* Si-site Ga at the junction of amorphous Ti0.50(Si,Ge)0.50 with Si0.5Ge0.5 (wide sample no. 6, plane 2, site no. 3, local environment: 2 Ge, 2 Si): a tunnelling model on r2SCAN (our DFT code, unrelaxed) log10 of the contact resistivity in Ω cm² -9.27
* H hopping along P(for O)-Si⁴⁺-O in amorphous SiO2, model E (around 31: Si-O-Si 120° and 120°): HSE06 formation energy relative to the atom in crystalline Si -2.96 eV, energy change in the hop 2.19 eV, migration barrier 2.36 eV
* Si-doped Ir Σ3(111) GB (substitution at the open site, 2-fold cell): r2SCAN (our DFT code, on a learned potential's structure) specific resistance 0.8118 fΩ m²
* Cu Σ5(210) grain boundary with O at both interstitial site 1 and the loose substitutional site plus a vacancy at the tight site: LDA (CP2K, unrelaxed, minimal basis) specific resistance 2.148 fΩ m²
* oxygen on Zr(0001) at +0.8% strain: HSE06 (VASP) O adsorption energy at 1/4 ML -6.26 eV, change in work function at 1/4 ML -0.23 eV
* atomic oxygen on the Cd monolayer supported on Ir(111) at a strain of +7%: BEEF-vdW (Quantum ESPRESSO) O adsorption energy at 1/4 ML -0.868 eV, O adsorption energy from 1/4 to 1/2 ML -0.326 eV, O adsorption energy from 1/2 to 1 ML 1.21 eV, change in work function at 1/4 ML 1.3 eV, upright O vibration at 1/4 ML 389 cm⁻¹
* Ir Σ11(113) GB + H_i (site 2) + P_Ir (loose site): PET-MAD (a learned potential) segregation energy per defect -0.895 eV, boundary energy -1.88 J/m², excess volume 1.47 Å
* a-Ti0.33Si0.67/Si (contact sample 3, dopant: P_Si, plane 4, site 1, NN: 4 Si): PET-MAD (a learned potential, unrelaxed) segregation energy from the bulk -0.137 eV
* S_Si at the a-Ti0.50Si0.50/Si contact (plane 4, site 6, 4 Si neighbours, wide sample 8): a tunnelling model on HSE06 (VASP, unrelaxed) log10 of the contact resistivity in Ω cm² -9.34
* (21-30) grain boundary in ruthenium with oxygen replacing the host atom at the more open site: PET-MAD (a learned potential) segregation energy per defect -0.384 eV, boundary energy 1.30 J/m², excess volume 0.805 Å
* O adsorbed on monolayer Al on Cd(0001): the mean of r2SCAN and BEEF-vdW O adsorption energy at 1/4 ML -4.34 eV, upright O vibration at 1/4 ML 335 cm⁻¹, energy of swapping the top two layers under oxygen 1.5 eV/atom
* P-decorated Σ11(332) boundary in Cu (interstitial position 1): r2SCAN segregation energy per defect -0.105 eV, boundary energy 0.732 J/m², excess volume 0.602 Å, specific resistance 0.3859 fΩ m²
* O-covered Al(111): r2SCAN (VASP) O adsorption energy at 1/4 ML -4.48 eV, O adsorption energy from 1/4 to 1/2 ML -4.98 eV, change in work function at 1/4 ML 0.26 eV, upright O vibration at 1/4 ML 398 cm⁻¹
* reaction in which AlCl inserts into the bond between H3Si and OSiH3: ωB97M-V (PySCF, def2-TZVPD) binding energy of the complex 16.14 kJ/mol, insertion barrier 54.46 kJ/mol, reaction energy -109.64 kJ/mol
* a Σ17(410) grain boundary in Ir, second form, with S in hole 1 and S for its roomy atom: PET-MAD (a learned potential) segregation energy per defect -2.28 eV, excess volume 1.42 Å
* O-covered Re(0001): r2SCAN (VASP, free layers: 2, k points: 12, layers: 6) O adsorption energy at 1/4 ML -3.73 eV, O adsorption energy from 1/4 to 1/2 ML -3.63 eV, change in work function at 1/4 ML 0.06 eV, upright O vibration at 1/4 ML 556 cm⁻¹
* oxygen on a monolayer of Pd on Au(111), after 300 L of O2 at 300 K: kinetic Monte Carlo on PET-MAD (a learned potential) oxygen coverage 0.67 ML
* Sn-doped a-Ti0.62Si0.38/Si contact (sample 2, dopant on Si site 8 in the film, coordination 8 Ti + 1 Si): HSE06 + SOC segregation energy from the bulk 0.781 eV, shift of the electron barrier 0.0408 eV
* BCl + H3Si–Cl insertion reaction: ωB97M-V (Psi4, def2-TZVPD) binding energy of the complex 6.86 kJ/mol, insertion barrier 25.15 kJ/mol, reaction energy -234.78 kJ/mol
* Se-doped a-Ti0.50Si0.50/Si contact (wide sample 1, dopant on Si site 8 in the film, next to 6 Ti + 2 Si): PET-MAD (a learned potential, unrelaxed) segregation energy from the bulk -1.44 eV
* a-Ti0.50Si0.50/Si (contact sample 2, dopant: B_Si, plane 5, site 1, NN: 4 Si): r2SCAN (VASP, relaxed) segregation energy from the bulk -0.602 eV, shift of the electron barrier 0.823 eV, volume added by the dopant -11.8 Å³
* Si hopping along Si¹⁺-O-Si⁴⁺ at a Si(110)/SiO2 interface, model A (across 8: Si-O-Si 135°) at -0.1% strain: PET-MAD (a learned potential) formation energy relative to the atom in crystalline Si 2.57 eV, energy change in the hop 1.58 eV
* a-Y0.33Si0.67/Si (contact sample 2, dopant: Sb_Si, plane 2, site 1, NN: 4 Si): HSE06 + SOC segregation energy from the bulk -0.743 eV, shift of the electron barrier -0.454 eV
* S for Ge in plane 1 (site 7, with 3 Ti, 1 Ge and 2 Si as neighbours) at a contact of amorphous Ti0.50(Si,Ge)0.50 on Si0.5Ge0.5, wide sample 2: r2SCAN volume added by the dopant 4.76 Å³, energy left once the dopant is taken out 0.0010 eV, volume change left once the dopant is taken out, in size 0.11 Å³